DFT results

1. La2RhSi3 (Fmmm): r²SCAN ρ_calc 5.92 g cm⁻³, E_compound − E_competing phases 7 meV/atom, atomization energy per atom 5.53 eV/atom, DOS at the Fermi level 0.25 per eV per atom
2. Co2Cs2O5 (R-3m): r²SCAN+U ρ_calc 3.64 g cm⁻³
3. CrTe4Y2 (Fd-3m): GGA-PBE ρ_calc 5.13 g cm⁻³, E_compound − E_competing phases 158 meV/atom, atomization energy per atom 4.09 eV/atom, DOS at the Fermi level 0.76 per eV per atom
4. LiFe2Cl5 (I41/amd): r²SCAN+U+rVV10 ρ_calc 2.54 g cm⁻³, E_compound − E_competing phases 119 meV/atom
5. CoMnPRu (P4/nmm): r²SCAN ρ_calc 8.64 g cm⁻³, E_compound − E_competing phases 165 meV/atom, atomization energy per atom 4.74 eV/atom, DOS at the Fermi level 0.27 per eV per atom
6. GdTl (P4/mmm): r²SCAN ρ_calc 10.95 g cm⁻³, E_compound − E_competing phases -69 meV/atom, atomization energy per atom 3.53 eV/atom, DOS at the Fermi level 0.62 per eV per atom
7. Bi13Cl15O12 (P-1), NM calculation: r²SCAN+rVV10 ρ_calc 6.64 g cm⁻³, atomization energy per atom 3.62 eV/atom
8. Cl6MoW (C2/c): r²SCAN+rVV10 ρ_calc 4.69 g cm⁻³, E_compound − E_competing phases 32 meV/atom, atomization energy per atom 3.91 eV/atom
9. Na2S (P42/mnm): r²SCAN ρ_calc 1.58 g cm⁻³, E_compound − E_competing phases 106 meV/atom, atomization energy per atom 2.87 eV/atom [experiment: Na2S (Fm-3m): density 1.86 g/cm³ (printed as specific gravity); Na2S (antifluorite, Fm-3m): cohesive energy 207.4 kcal/mol, or 2.998 eV per atom]
10. GaRu3Th2 (R-3m): r²SCAN ρ_calc 12.31 g cm⁻³, atomization energy per atom 6.08 eV/atom, DOS at the Fermi level 0.862 per eV per atom
11. CaCoRu2Si2 (Cmmm): r²SCAN ρ_calc 6.46 g cm⁻³, E_compound − E_competing phases 177 meV/atom, atomization energy per atom 5.27 eV/atom, DOS at the Fermi level 0.56 per eV per atom
12. F3MnO4Rb2S (P21/c): r²SCAN+U+rVV10 ρ_calc 3.61 g cm⁻³, E_compound − E_competing phases -18 meV/atom